Task: estimate the r2SCAN with half a core hole result for an O atom (neighbours Ga at 1.83 Å (which has 4 O), Ga at 1.83 Å (4 O), In at 2.20 Å (6 O)) in amorphous InGaZnO4 with a low mass density of 5.24 g cm⁻³ (no defects, quench #3, broadening = 1 eV, energy calibrated to expt. ZnO peak) (remark: such values missed their lab check; a learned potential made the glass).
Answer: O K-edge XANES onset energy at σ = 0.25 Mb 532.89 eV, center of gravity of the O K-edge absorption from 528 to 548 eV 539.01 eV, 1st peak energy in O K-XANES (of 3 peaks) 535.4 eV, position of the 2nd of 3 oxygen K-edge absorption peaks 537.6 eV and photon energy at the 3rd of 3 O K-edge absorption maxima 541.4 eV